{"formula": "K2SrZn2S4", "sg": "No. 12", "xc": "r2SCAN", "formation energy [eV/atom]": -1.5}
{"formula": "BaLa2Se3", "sg": "No. 164", "case": "neutral La on the Ba site, relative to the pure elements, supercell of 24 atoms", "xc": "r2SCAN", "formation energy [eV]": 0.5}
{"formula": "HfZr3Co4Ni4In4", "sg": "No. 215", "xc": "SevenNet-l3i5 (machine-learned potential)", "shear modulus (Hill average) [GPa]": 33.61, "Young's modulus (Hill average) [GPa]": 93.41, "highest zone-centre vibration of the computed cell [cm⁻¹]": 174.6, "energy of mixing from HfCoNiIn and ZrCoNiIn in the F-43m structure [meV/atom]": -0.468, "Poisson's ratio (Hill average)": 0.390, "longitudinal speed of sound in a polycrystal [km/s]": 4.518}
{"formula": "Au6In2Sn", "sg": "No. 12", "case": "(010) face, 8.0 Å thin film", "xc": "vdW-DF3-opt1", "remark": "doubtful", "density of states within about 0.2 eV of the Fermi level [states/eV per atom]": 0.341}
{"formula": "MgPb2S2Se", "sg": "No. 156", "case": "Cl substituting for Se, on 1 of 4 sublattice sites", "xc": "r2SCAN", "calculated widest gap near the Fermi level [eV]": 0.489, "calculated gap between filled and empty levels [eV]": 0.000}
{"formula": "Cs3KAg4F12", "sg": "No. 89", "xc": "LAK", "remark": "doubtful: it includes the strain energy of another functional's geometry", "energy of mixing from CsAgF3 and KAgF3 in the I4/mcm structure [meV/atom]": 1.115}
{"formula": "FeRhPdZn", "sg": "No. 216", "case": "Mn substituting for Fe, on 1 of 8 sublattice sites", "xc": "PBEsol", "substitution energy [eV]": -0.4}
{"formula": "BaSr3Cu2Si4O14", "sg": "Cm", "xc": "r2SCAN", "formation energy [eV/atom]": -2.8}
{"formula": "IrCo11", "sg": "No. 187", "xc": "PBEsol", "formation energy [eV/atom]": 0.0}
{"formula": "Y6PdCu5", "sg": "Cmmm", "xc": "PET-OMAD-S (machine-learned potential)", "remark": "without LO-TO splitting", "highest zone-center phonon frequency [cm-1]": 172}
{"formula": "BaCoF6", "sg": "No. 166", "case": "(11-20) face, 10.9 Å thin film", "xc": "r²SCAN+rVV10", "electron affinity [eV]": 8.1}
{"formula": "TiSnPtS6", "sg": "No. 8", "xc": "OFR2", "remark": "doubtful", "hole mass (harmonic mean over directions) [m_e]": 0.559}
{"formula": "BaCaIr2N2", "sg": "No. 115", "case": "Sr substituting for Ca, on 1 of 4 sublattice sites", "xc": "r²SCAN+D3(BJ)-ATM+SOC", "density of states within about 0.4 eV of the Fermi level [states/eV per atom]": 0.313}
{"formula": "MnCo", "sg": "P-3m1", "case": "(10-10) surface, 4.2 Å film", "xc": "AM05", "remark": "doubtful", "work function [eV]": 4.5}
{"formula": "CoPt2Cu", "case": "(110)-oriented film, t ≈ 8 Å, outermost Co atoms replaced with Rh", "xc": "r2SCAN", "density of states within about 0.2 eV of the Fermi level [states/eV per atom]": 0.860, "spin polarisation near the Fermi level [%]": -43.31, "largest spin moment on one atom [μB]": 2.245}
{"formula": "Ti2Rh", "sg": "No. 139", "case": "In substituting for Rh, with 20% indium", "xc": "r2SCAN", "density of states within about 0.4 eV of the Fermi level [states/eV per atom]": 0.624}
{"formula": "Sn5Ge3Si4", "sg": "No. 156", "case": "As substituting for Ge (next to 3 Ge and 1 Sn), on 1 of 9 sublattice sites", "xc": "r²SCAN+D3(BJ)", "remark": "doubtful", "substitution energy [eV]": 0.3}
{"formula": "Ti3TaC", "sg": "No. 12", "case": "neutral vacancy on the Ta sublattice, 30-site supercell", "xc": "HSE06", "density of states within about 0.4 eV of the Fermi level [states/eV per atom]": 0.674}
{"formula": "AgInSe2", "case": "(11-20)-oriented film, thickness ≈ 9 Å, indices referred to the ordered cell", "xc": "r2SCAN", "ionization energy [eV]": 5.7}
{"formula": "NpNi2Si2", "sg": "No. 139", "case": "neutral vacancy on the Ni sublattice, relative to the pure elements, supercell of 40 atoms", "xc": "SevenNet-l3i5 (machine-learned potential)", "formation energy [eV]": 0.7}
{"formula": "AgCl", "sg": "P42/mnm", "xc": "PBEsol", "formation energy [eV/atom]": -0.4, "observed": "AgCl (Fm-3m): formation enthalpy -127.1 kJ/mol (298 K)"}
{"formula": "PtAl4Si", "sg": "No. 123", "xc": "PBEsol", "density of states within about 0.4 eV of the Fermi level [states/eV per atom]": 0.301}
{"formula": "SrBiVO5", "sg": "No. 2", "case": "neutral vacancy on the O sublattice (site 4 of 5), 32-site supercell", "xc": "HSE06", "calculated widest gap near the Fermi level [eV]": 3.027, "calculated gap between filled and empty levels [eV]": 3.027}
{"formula": "4Hc-TaSe2", "sg": "No. 186", "xc": "r²SCAN+rVV10", "density of states within about 0.4 eV of the Fermi level [states/eV per atom]": 0.635}
{"formula": "Zr2TiGeO8", "sg": "No. 3", "case": "Si substituting for Ge, on 1 of 4 sublattice sites", "xc": "r²SCAN+D3(BJ)", "remark": "doubtful: it includes the strain energy of another functional's geometry", "substitution energy [eV]": -2.7}
{"formula": "Sr2FeO3", "sg": "Immm", "xc": "r2SCAN", "largest spin moment on one atom [μB]": 3.478, "observed": "Sr2FeO3 (phase not stated): ordered moment 3.1 μB (for Fe)"}
{"formula": "Sc4Si3", "sg": "No. 220", "case": "C substituting for Si, on 1 of 12 sublattice sites", "xc": "PBEsol", "density of states within about 0.4 eV of the Fermi level [states/eV per atom]": 0.504}
{"formula": "LaRh6Sn4", "sg": "No. 187", "xc": "r²SCAN+rVV10", "formation energy [eV/atom]": -0.6}
{"formula": "InAl5Sb6", "sg": "No. 6", "case": "neutral vacancy on the Sb sublattice (site 2 of 6), 24-site supercell", "xc": "r2SCAN", "mean outward shift of the defect site's first shell of neighbours [Å]": -0.100, "largest shift of a host atom [Å]": 0.939}
{"formula": "RhCo3Pt", "sg": "No. 160", "xc": "r2SCAN", "density of states within about 0.2 eV of the Fermi level [states/eV per atom]": 0.858, "spin polarisation near the Fermi level [%]": -55.59, "largest spin moment on one atom [μB]": 2.119}
{"formula": "211 MAX phase Nb2AlC", "xc": "HSE12s", "density of states within about 0.4 eV of the Fermi level [states/eV per atom]": 0.294}
{"formula": "Mo4CoGaSe8", "sg": "No. 216", "xc": "PBEsol", "volume [Å³/atom]": 20}